polar orthorhombic hafnium dioxide (space group Pca2<sub>1</sub>), H<sub>i</sub>-Al<sub>Hf</sub> complex, charge -1, spin 1/2, about C1 symmetry, nucleus: O with 4 Hf at 2.10 to 2.27 Å, 2.27 Å from the atom with the most spin; HSE (remark: this charge is never the stable one; the electron may be partly the host's own; the sign means little, as η is near 1); quadrupole coupling eQVzz/h of ¹⁷O 1.10 MHz; field-gradient asymmetry η 0.92
B1 magnesia, V<sub>Mg</sub>-Ti<sub>Mg</sub> complex, charge +1, spin 1/2, about Cs symmetry, nucleus: O with 6 Mg at 2.08 to 2.14 Å, 2.94 Å from the atom with the most spin, mean of 2 alike; r2SCAN on HSE06 geometries (remark: HSE06, which gave the structure, may spread the hole too far); quadrupole coupling eQVzz/h of ¹⁷O -0.73 MHz; net spin on the atom (in its Voronoi cell) 0.034 electrons
HfZrO<sub>4</sub> (hafnium zirconate) (space group Pc), Ga<sub>Hf</sub>-Al<sub>Zr</sub> complex, polar orthorhombic phase, Hf and Zr in alternate (001) planes, charge -1, spin 1/2, about C1 symmetry, nucleus: O with 1 Zr at 2.02 Å and 2 Hf at 2.02 to 2.11 Å, 2.82 Å from the atom with the most spin; r2SCAN on HSE06 geometries (remark: this charge is never the stable one); quadrupole coupling eQVzz/h of ¹⁷O -1.07 MHz; net spin on the atom (in its Voronoi cell) 0.018 electrons
α-aluminium oxide (space group R-3c), Ge<sub>Al</sub>-Ge<sub>Al</sub> complex, charge +1, spin 1/2, about C3 symmetry, nucleus: O with 4 Al at 1.85 to 1.98 Å, 4.14 Å from the atom with the most spin, mean of 3 alike; r2SCAN on HSE06 geometries (remark: this charge is never the stable one); quadrupole coupling eQVzz/h of ¹⁷O 2.12 MHz; net spin on the atom (in its Voronoi cell) 0.005 electrons
zircon (ZrSiO<sub>4</sub>), P<sub>Si</sub> defect, charge 0, spin 1/2, about Cs symmetry, nucleus: O with 1 Si at 1.63 Å and 2 Zr at 2.09 to 2.33 Å, 2.33 Å from the atom with the most spin; r2SCAN on HSE06 geometries (remark: this charge is never the stable one); quadrupole coupling eQVzz/h of ¹⁷O -2.81 MHz; net spin on the atom (in its Voronoi cell) 0.007 electrons
tetragonal HfSiO<sub>4</sub> (hafnium orthosilicate) (space group I4<sub>1</sub>/amd), N<sub>O</sub>-Al<sub>Si</sub> complex, charge +3, spin 1/2, about C1 symmetry, nucleus: O with 1 Si at 1.63 Å and 2 Hf at 2.11 to 2.33 Å, 2.85 Å from the atom with the most spin; r2SCAN on HSE06 geometries; quadrupole coupling eQVzz/h of ¹⁷O -2.86 MHz; net spin on the atom (in its Voronoi cell) 0.011 electrons
α-quartz silicon dioxide (space group P3<sub>2</sub>21), Cu<sub>i</sub>-Ga<sub>Si</sub> complex, charge -1, spin 1/2, about C1 symmetry, nucleus: O with 1 Si at 1.60 Å, 1 Ga at 1.85 Å and 1 Cu at 1.96 Å, 1.96 Å from the atom with the most spin; PBEsol on HSE06 geometries (remark: this charge is never the stable one; the sign means little, as η is near 1); quadrupole coupling eQVzz/h of ¹⁷O -3.87 MHz